DFT results

With optB86b-vdW on r2SCAN geometries, we obtain for dissolved Pt in ditungsten carbide (space group P-31m, trigonal) (rich limits set by the pure elements or spontaneous vacancies, ignoring other compounds) (remark: not checked against measurements) an equilibrium activation energy of diffusion as an interstitial, from its most stable site (W-rich) of 4.55 eV and an equilibrium activation energy of diffusion as an interstitial, from its most stable site (C-rich) of 4.62 eV. Calculations on the ligand transfer F* + BCl3 → Cl* + BFCl2, which hands Cl to the added Zn atom (originally bonded to 5 F) on ZnF₂ (110) with one ZnF₂ unit added (1.65 nm² cell) with HSE06-D3(BJ)//r2SCAN+rVV10 (remark: r2SCAN+rVV10 missed its lab check on barriers; the product has a lower form) yield an overall barrier (largest rise from any state to a later one, desorption included) of 0.74 eV. With rev-vdW-DF2, we obtain for Al(N(CH3)2)3 adsorbed on Al/Ni-terminated NiAl(110) precovered with 2.4 acac per nm² (1.64 nm² cell, acac: acetylacetonate) a shortest bond from adsorbate Al to surface Ni of 2.46 Å, a shortest bond from adsorbate Al to surface Al of 2.83 Å, a shortest bond from adsorbate N to surface Al of 2.04 Å, a longest Al-N bond length within the adsorbate of 1.97 Å and a longest C-N bond length within the adsorbate of 1.48 Å. With r2SCAN, we obtain for an O atom (bonded to 2 In and 2 Zn; 3.46 Å from the defect) at an O vacancy (charge +2; the missing O was bonded to 5 Zn; nearest metals Zn at 2.0 Å, Zn at 2.1 Å, Zn at 2.1 Å, Zn at 2.5 Å and Zn at 2.5 Å) in non-crystalline In-Zn oxide of metal composition In:Zn = 1:2 (remark: not checked against measurements; a learned potential made the glass; includes a lasting rearrangement of the glass; without the cell's charged background, about 0.2 eV higher per unit of positive charge; with the core hole its sign may differ) an initial-state O 1s binding-energy shift (relative to its element's mean in the defect-free film) of -0.39 eV and an initial-state O 1s binding-energy shift (relative to the same atom without the defect) of -0.51 eV. Calculations on an O atom (bonded to 4 Zn; 3.65 Å from the defect) at an O vacancy (charge +2; the missing O was bonded to 4 Zn; nearest metals Zn at 1.9 Å, Zn at 2.2 Å, Zn at 2.4 Å, Zn at 2.7 Å and Zn at 2.9 Å) in amorphous multicomponent oxide with In, Ga and Zn cations in a mole ratio of 1:1:2 with r2SCAN (remark: such values missed their lab check; a learned potential made the glass) yield a quadrupole coupling C_Q of ¹⁷O of 2.74 MHz and a field-gradient asymmetry η of 0.74. Calculations on the vapor-phase conversion of RhCl(PF₃)₂ to Rh(CH₃N(CH₃)NH)(PF₃)₂ by protonolysis with (CH₃)₂NNH₂ (byproduct HCl) with ωB97X-D3(BJ) yield a Rh-Cl distance (reacting bond in the first reactant) of 2.26 Å, a Rh-Cl Mayer bond order (reacting bond in the first reactant) of 0.86, a Hirshfeld charge on the Rh in the first reactant of 0.13 e, a H-N distance (reacting bond in the second reactant) of 1.01 Å and a H-N Mayer bond order (reacting bond in the second reactant) of 0.99. Calculations on one Ar atom in amorphous SnO2 (at one cell's lowest site, centred 2.3 Å from the nearest atom of the undisturbed glass, closest contact Ar to O 2.60 Å) with rev-vdW-DF2 on r2SCAN+rVV10 geometries (remark: not checked against measurements; a learned potential made the glass) yield a solution energy (from the free gas, negative if bound) of 1.17 eV. Calculations on an interstitial Ag atom (Agᵢ) in cubic boron arsenide with DD-RSH-CAM (remark: a lower state may be missing; this method missed its lab check) yield a highest stable charge of 1 e and a lowest stable charge of 0.00 e.